First-principles data

At the vdW-DF-cx level, the (01-13) surface of Ta2CSe2 in P3m1 shows a specific surface energy of 1.35 J m-2.
According to r2SCAN+rVV10, the (10-1) surface of Ga2TeS2 in Cc has a specific surface energy of 0.45 J m-2.
At the DFT-r2SCAN level, a (100)-oriented intermetallic Ta2NbRh3 surface in Pmma, no. 51 shows a specific surface energy of 2.36 J m-2.
According to DFT-r2SCAN, a (211)-oriented intermetallic Y2AgHg surface in Fm-3m, no. 225 has a specific surface energy of 1.15 J m-2.
According to r2SCAN+rVV10, the (010) face of Tl2ErCl5 (thallium erbium chloride) in Pnma, no. 62 has a specific surface energy of 0.32 J m-2.
According to r2SCAN+rVV10, a (011)-oriented RbSbS3 surface in P21, no. 4 has a specific surface energy of 0.28 J m-2.
In the lab, Cd (phase not stated) shows a mean surface energy of 0.67 J/m² (573 K). At the DFT-r2SCAN level, the (0001) surface of hcp Cd in P63/mmc shows a specific surface energy of 0.30 J m-2.
At the DFT-r2SCAN level, the (010) surface of CaLa2TiO6 in P21/c shows a specific surface energy of 0.98 J m-2.
At the DFT-r2SCAN level, the (001) surface of BiV47N24 in Cm shows a specific surface energy of 2.56 J m-2.
At the RPBE level, the (100) face of BiPdS (bismuth palladium sulfide) in P213, no. 198 shows a specific surface energy of 0.29 J m-2.
According to DFT-r2SCAN, the (11-1) face of Y5Nb2O12 (yttrium niobium oxide) in C2/m, no. 12 has a specific surface energy of 1.11 J m-2.
At the r2SCAN+rVV10 level, the (110) surface of Ag16Sn7TaTe8S16 in P1 (remark: perhaps lowered by a distortion) shows a specific surface energy of 0.54 J m-2.
According to r2SCAN+U+rVV10, the (001) face of Ba2V3O9 (barium vanadium oxide) in P21, no. 4 has a specific surface energy of 0.73 J m-2.
At the DFT-r2SCAN level, a (30-1)-oriented ordered CdSiSb1.5P0.5 surface in C2, no. 5 shows a specific surface energy of 0.56 J m-2.
According to DFT-r2SCAN, a (10-11)-oriented WC-type zirconium monosulfide surface in P-6m2, no. 187 has a specific surface energy of 1.64 J m-2.
According to DFT-r2SCAN, the (20-21) face of Th2Al3Si (thorium aluminum silicide) in P6/mmm, no. 191 has a specific surface energy of 1.16 J m-2.